Computed values

Compound, Space group, System, Functional, Result
Mn3Al10, P63/mmc, "Ag at the Mn position (Ag(Mn)), substituted fraction x = 1/6", PBEsol+DMFT, largest lasting moment of a d shell in the paramagnet 0.865 μB; largest instantaneous moment of a d shell 2.072 μB
Hf3AuCu2Zn3, P-62m, -, optB88-vdW, density of states within about 0.2 eV of the Fermi level 0.655 states/eV per atom